Simulation summary

With HSEsol, we obtain for Pb substituting for In in Pd4In3 (R-3) (1 in 12) a density of states within about 0.4 eV of the Fermi energy of 0.263 states/eV per atom.

With MACE-MPA-0+D3(BJ) (machine-learned potential), we obtain for Cd substituting for Ga in orthorhombic Ga2Se3 (Imm2) (1 in 18) a ΔE_sub of 0.75 eV.

With rVV10, we obtain for Ag2CuSiS4 (I-4, tetragonal) a density of states within about 0.4 eV of the Fermi energy of 0.573 states/eV per atom.

Calculations on a Pd atom occupying an Ir lattice site in IrRhZnGa (F-43m, cubic) (with 25% palladium) with r2SCAN+SOC yield a density of states within about 0.4 eV of the Fermi energy of 0.221 states/eV per atom.